At the hybrid DFT (HSE06) level, an interface-adjacent O vacancy for o-HfO2(100) on a-Al2O3 (depth 0.1 Å into o-HfO2 measured from interface 2, 1 Al + 2 Hf coordination) (remark: one site in one model; a metastable level; this method missed its lab check) shows a vertical -1 → 0 transition level above the valence band maximum of orthorhombic HfO2 of 4.44 eV, an E_relax after vertical transition (-1 → 0) of 1.10 eV and a ΔQ between the relaxed geometries of charge states 0 and -1 of 4.5 amu^½ Å.